Computed values

formula, symmetry, functional, mean atomic volume [A^3/atom]
ReSSe, P63mc, LDA, 17.7
Pb5Si3, R3m, PBEsol, 32.3